Computed values

Task: estimate the RPBE result for ErPO4 (I41/amd).
Answer: highest phonon at Γ with LO-TO splitting 1121 cm⁻¹